Computed values

| Compound | Space group | Theory | Remark | Result |
|---|---|---|---|---|
| Au<sub>4</sub>Sr<sub>3</sub> | Immm | r2SCAN | - | Au 5d electron count per atom (filled states) 9.9; gold 5d band centre (filled states only, Fermi level at zero) -4.55 eV |
| AuPt<sub>2</sub>Ni<sub>3</sub> | P4/mmm | r2SCAN | - | Pt-site μ<sub>spin</sub> magnitude (incl. SOC) 0.37 μB; total spin moment (SOC included) 3.15 μB per formula unit |
| wurtz-kesterite SnZnLi<sub>2</sub>Se<sub>4</sub> | - | r2SCAN | - | density of states effective mass for electrons 0.34 m₀; conduction-band effective DOS at 300 K 5e+18 per cm³; splitting between the lowest and second-lowest conduction bands 0.29 eV; valence-band hole effective mass 1.1 m₀; hole density-of-states effective mass 1.3 m₀; effective valence band density of states (300 K) 3.8e+19 per cm³ |
| NdLaS<sub>2</sub>F<sub>2</sub> | P4mm | HSE06 | 4f levels left out | calculated lowest direct bandgap 2.28 eV |
| C<sub>4</sub>H<sub>6</sub>N<sub>4</sub>O | P2<sub>1</sub>/c | r²SCAN+rVV10 | - | average electron effective mass 13.00 m₀ |
| K<sub>2</sub>Rb<sub>3</sub>CsF<sub>6</sub> | C2/m | r2SCAN | - | average Bader charge of Cs 0.89 e; average Bader charge of Rb 0.88 e; average Bader charge of K 0.88 e; average Bader charge of F -0.88 e |
| In<sub>8</sub>Ag<sub>4</sub>Sr | I4/mmm | r2SCAN | - | bulk elastic modulus 58 GPa |
| Pd<sub>3</sub>S | Cmcm | r2SCAN | - | color coordinate L* 74; CIE a* 8; CIE b* 10; C* 13 |
| MgCoSn<sub>2</sub>V<sub>3</sub>P<sub>6</sub>O<sub>24</sub> | P1 | r²SCAN+U | - | ⟨V<sub>Bader</sub>⟩(Mg) 5.1 Å³; ⟨V<sub>Bader</sub>⟩(Co) 9.7 Å³; ⟨V<sub>Bader</sub>⟩(Sn) 23.4 Å³; ⟨V<sub>Bader</sub>⟩(V) 7.6 Å³; ⟨V<sub>Bader</sub>⟩(P) 2.8 Å³; ⟨V<sub>Bader</sub>⟩(O) 15.4 Å³ |
| Cu<sub>2</sub>CoLa<sub>8</sub> | C2/m | r2SCAN | - | local magnetic moment on Co 0.10 μB |
| CrYI<sub>6</sub> | C2 | r²SCAN+U+rVV10 | - | average electron effective mass 2.20 m₀ |
| Rb2PbCeS4 | P2/m | r²SCAN+rVV10 | - | Rb 4p electron count per atom (filled states) 6.0; centre of gravity of the occupied Rb 4p states with respect to the top of the valence band -10.65 eV; Pb 6s electron count per atom (filled states) 1.9; centre of gravity of the occupied Pb 6s states with respect to the top of the valence band -6.36 eV; Pb 6p electron count per atom (filled states) 1.5; Ce 5d electron count per atom (filled states) 2.1 |
| CuNiMg<sub>2</sub>Ge<sub>2</sub> | Ibam | r2SCAN | - | Ni 3d electron count per atom (filled states) 8.9; nickel 3d band centre (filled states only, Fermi level at zero) -2.06 eV; Cu 3d electron count per atom (filled states) 9.7; copper 3d band centre (filled states only, Fermi level at zero) -3.59 eV; Ge 4s electron count per atom (filled states) 1.6; germanium 4s band centre (filled states only, Fermi level at zero) -8.97 eV |
| RbCaRu2O8 | P-3m1 | r2SCAN | - | Rb 4p electron count per atom (filled states) 6.0; rubidium 4p band centre (filled states only, Fermi level at zero) -10.23 eV; Ru 4d electron count per atom (filled states) 5.3; ruthenium 4d band centre (filled states only, Fermi level at zero) -6.53 eV; O 2p electron count per atom (filled states) 4.8; oxygen 2p band centre (filled states only, Fermi level at zero) -4.09 eV |
| Sc2NiSi | P21/m | r2SCAN | metallic, and in good metals electrons carry most of the heat | Pugh's ratio B/G 1.79; v<sub>l</sub> 6.47 km/s; speed of sound (transverse waves) 3.66 km/s; average sound velocity 4.07 km/s; T<sub>D</sub> 467 K; minimum lattice thermal conductivity κ<sub>min</sub> 1.1 W/(m K) |
| Y3Mg3PdAu2 | P-62m | r2SCAN | - | spectral position of the reflectivity minimum 740 nm; reflectance at the local minimum of the reflection spectrum 56 % |